We ran r2SCAN on r2SCAN+rVV10 geometries on the adsorbed product of the step O-H* + Si2H6 → O-SiH3* + SiH4 on SiO2(101) (α-cristobalite, single SiOH: 4.9 nm⁻²) (adsorbate coverage of 0.61 per nm²) (remark: the product may have lower forms) and found that its adsorbate-induced vacuum level shift relative to the adsorbate-free surface is -0.19 eV.